crystal & space group & theory & result \\
\hline
Cs3Ho3NpS8 & R-3m, no. 166 & r2SCAN+rVV10 & Np local moment (4f moments not included) 2.94 Bohr magnetons \\
La2ScVS6 & P21/c, no. 14 & r²SCAN & valence band edge splitting ΔEv between spin channels 0.54 eV; energy of the other spin channel's band edge above the conduction band minimum 0.90 eV \\